Computed values

formula & space group & system & method & remark & result \\
\hline
tetragonal BaZrO$_3$ & I4/mcm & - & r2SCAN & - & effective longitudinal optical phonon frequency 69 meV \\
Mg4CdTe5 & P3m1 & - & r2SCAN+rVV10 and r2SCAN & signs depend on the cell's orientation & piezoelectric stress coefficient e$_{15}$ 0.10 C/m²; piezoelectric stress coefficient e$_{22}$ 0.01 C/m²; piezoelectric stress coefficient e$_{31}$ 0.12 C/m²; piezoelectric stress coefficient e$_{33}$ -0.24 C/m² \\
Er3Ir3Ga8 & Immm & - & r2SCAN & - & intraband plasma frequency Ω$_p$ 3.0 eV; ⟨v_F²⟩^(1/2) 0.37 ×10⁶ m/s; spin-summed Fermi-level DOS 0.44 per eV per atom; dimensionless electron–phonon coupling (EPC) strength λ 0.49; electron-phonon coupling parameter for transport 0.50; energy below which phonons contribute 50% of the transport coupling constant λ$_{tr}$ 12 meV \\
tetragonal CuMg$_2$GaS$_4$ & I-42m & at T = 300 K & r2SCAN & - & frequency at 50% cumulative lattice thermal conductivity for 100 nm grains 58 cm-1; frequency at 90% cumulative lattice thermal conductivity for 100 nm grains 151 cm-1 \\